DFT results

| formula | symmetry | case | functional | result |
|---|---|---|---|---|
| Ca3Ir2Si4 | C2/m | neutral Ir-on-Si antisite (next to 3 Ir), 27-atom cell | r2SCAN meta-GGA | DOS near E_F (about ±0.4 eV) 0.432 states/eV per atom |
| Ti4NbC3N2 | R-3m | - | r2SCAN meta-GGA | DOS near E_F (about ±0.4 eV) 0.297 states/eV per atom |
| C14 Laves phase Na2Ba | P6_3/mmc | W_Na (site 1 of 2), 1 in every 24 substituted | HSE06 hybrid DFT | DOS near E_F (about ±0.4 eV) 0.759 states/eV per atom |
| Mg2Rh2Al | P4/mbm | - | r2SCAN meta-GGA | DOS near E_F (about ±0.4 eV) 0.257 states/eV per atom |
| Hf4In2BN | P-3m1 | Al_B, 1 in every 4 substituted | BEEF-vdW | DOS near E_F (about ±0.4 eV) 0.453 states/eV per atom |
| LaIrAl2 | R3m | Ni substituting for Ir, 1 in 16 | rev-vdW-DF2 | DOS near E_F (about ±0.4 eV) 0.692 states/eV per atom |
| ordered Mg1.5Zn0.5ScAu | P-4m2 | - | MS-B86bl | DOS near E_F (about ±0.4 eV) 0.482 states/eV per atom |
| TiAl2 | I41/amd | - | r2SCAN meta-GGA | DOS near E_F (about ±0.4 eV) 0.418 states/eV per atom |
| Mg6ZnIn2 | P-62m | Va_In⁰, 27-atom simulation cell | r²SCAN+D3(BJ) | DOS near E_F (about ±0.4 eV) 0.347 states/eV per atom |
| Ba3In2As4 | C2/m | Pb_In, 1 in every 6 substituted | DFT (PBEsol) | DOS near E_F (about ±0.4 eV) 0.245 states/eV per atom |
| Sr2MgIr3Sb4 | C222 | Ru substituting for Ir (4-fold site), 1 in 9 | r2SCAN meta-GGA | DOS near E_F (about ±0.4 eV) 0.506 states/eV per atom |
| Ta4AlB10 | P6/mmm | Nb_Ta (site 1 of 2), with 25% niobium | r²SCAN+SOC | DOS near E_F (about ±0.4 eV) 0.246 states/eV per atom |
| ordered LaPd2In0.5Al0.5 | P-3m1 | Cd_In, 1 in every 4 substituted | HSE06 hybrid DFT | DOS near E_F (about ±0.4 eV) 0.397 states/eV per atom |
| Ta12RhAuSb2 | Pmm2 | - | AM05 | DOS near E_F (about ±0.4 eV) 0.834 states/eV per atom |
| V6Al2C | Immm | Va_Al⁰, 36-atom simulation cell | DFT (PBEsol) | DOS near E_F (about ±0.4 eV) 0.825 states/eV per atom |
| Ba2SrInO | P4/mmm | neutral Ba vacancy, 40-atom cell | DFT (PBEsol) | DOS near E_F (about ±0.4 eV) 0.674 states/eV per atom |
| V4Ni5 | I4/mmm | Zn_Ni (next to 8 Ni and 4 V), 1 in every 15 substituted | HSE06 hybrid DFT | DOS near E_F (about ±0.4 eV) 0.671 states/eV per atom |
| Zr2Au2In | P4_2/mnm | - | r2SCAN meta-GGA | DOS near E_F (about ±0.4 eV) 0.561 states/eV per atom; Voigt–Reuss–Hill shear modulus 59.97 GPa; E_VRH 156.9 GPa; elastic modulus C11 197.6 GPa; elastic modulus C12 100.8 GPa; elastic modulus C13 102.1 GPa |
| Au2Sn2Sb | Cmc21 | Pb substituting for Sn (next to 3 Au and 1 Sb), 1 in 12 | HSE06 hybrid DFT | DOS near E_F (about ±0.4 eV) 0.342 states/eV per atom |
| BaSr7Pd2Au6 | Fmm2 | - | DFT (PBEsol) | DOS near E_F (about ±0.4 eV) 0.526 states/eV per atom; mixing energy relative to Sr4PdAu3 and Ba4PdAu3 in the Pmm2 structure 1.911 meV/atom |
| CoTeBr | Pmmn | - | r²SCAN+rVV10 | DOS near E_F (about ±0.4 eV) 0.463 states/eV per atom; spin polarization near the Fermi level -5.17 %; maximum atom-resolved spin moment 0.308 Bohr magnetons |
| ordered Ti5Ta0.5Nb0.5Sb2 | I-42m | - | optB88-vdW | DOS near E_F (about ±0.4 eV) 1.413 states/eV per atom |
| Ta4CrCo7 | Cm | closely spaced dopants | DFT (PBEsol) | DOS near E_F (about ±0.4 eV) 1.323 states/eV per atom; pair interaction energy (negative = attractive) -0.012 eV |
| ordered PdTe0.5Se1.5 | Pc | - | N12-SX | DOS near E_F (about ±0.4 eV) 0.455 states/eV per atom |